Computed values

r2SCAN+U gives CdNiO3 in R-3 a net spin moment of 0.00 μB per atom.
r2SCAN predicts that the (10-10) facet of V3WN4 in P-6m2 has a surface formation energy of 2.76 J/m^2.
r2SCAN predicts that KCu3AuTe2 in P4/nmm has an electrical resistivity of a square nanowire 8 nm wide at 300 K (r2SCAN) of 40.2 μΩ cm.
r2SCAN gives the (010) surface of AgInS2 in Pna21 a surface formation energy of 0.42 J/m^2.
r2SCAN+U gives BaMn2O3 in Immm a density ρ of 5.75 g/cm³ and an energy relative to competing phases of -16 meV per atom.
phonons alone in r2SCAN, at 300 K gives NiZnAl4 in R-3m (spin-orbit: if heavy) a phonon contribution to the electrical resistivity at 300 K at the r2SCAN level, with any spin-orbit coupling (SOC) correction included of 7.97 μΩ cm and an electron mean free path λ at 300 K (r2SCAN, with any SOC correction) of 14.8 nm.
r2SCAN+rVV10 predicts that K2Mg3Te4 in C222 has a static relative permittivity of 10.0.
r2SCAN with independent particles and HSE06's gap gives YZr5O12 in P1 a polarization anisotropy of the absorption onset of 0.07 eV, an IPA optical dielectric constant of 4.77, a photovoltaic efficiency limit for an absorber thickness of 30 nm of 5.8 % and an α(589 nm) of 0.00 per μm.
r2SCAN+rVV10 gives Mg2PtAg in Fm-3m a net spin moment of 0.00 μB per atom.
r2SCAN+rVV10 predicts that Ba3ScTe5 in P63/mcm has a density ρ of 5.90 g/cm³, an energy relative to competing phases of -2 meV per atom, an atomization energy per atom of 4.43 eV/atom and a DOS at EF of 0.15 per eV per atom.
r2SCAN gives RbBaSb in P63/mmc a density ρ of 4.70 g/cm³, an energy relative to competing phases of -50 meV per atom and an atomization energy per atom of 2.78 eV/atom.
r2SCAN, from the optical spectrum gives Pd2Ga in Pnma an intraband plasma energy ħω_p of 4.83 eV.
Boltzmann equation in r2SCAN+rVV10 predicts that InGa2Se4 in Cc has an off-diagonal share of the lattice thermal conductivity at 300 K from r2SCAN Boltzmann transport of 36.00 %, a highest-to-lowest directional ratio of lattice thermal conductivity κl at 300 K obtained by solving the BTE with r2SCAN force constants of 1.96, a worst-direction phonon thermal conductivity kph at 300 K (Boltzmann transport, r2SCAN) of 0.29 W m⁻¹ K⁻¹, an average phonon broadening relative to mode frequency at 300 K from the BTE with the r2SCAN functional of 4.50 % and a direction-averaged lattice thermal conductivity κL at 300 K from dispersion-corrected r2SCAN of 0.44 W m⁻¹ K⁻¹.
HSE06 gives Rb4KTlCd2Ga2Se8 in P1 a net spin moment of 0.00 μB per atom.
r2SCAN+rVV10 gives NbGaSn2 in I-42d a cell volume per atom of 22.0 Å³/atom.
perturbation theory (r2SCAN) predicts that Sr2HfZrN4 in R-3m (temperature: 300, bands: hse06, carriers: electrons, doping: 19) has an ε∞ (AMSET input) of 8.8.